DFT results

ErTiGe, (001) slab, thickness ≈ 8 Å, Gd substituted for the outermost Er
functional: LDA+U
D(E) averaged from about 0.2 eV below to about 0.2 eV above EF: 0.853 states/eV per atom
spin polarization near the Fermi level: 13.73 %
largest on-site spin moment: 6.953 μ_B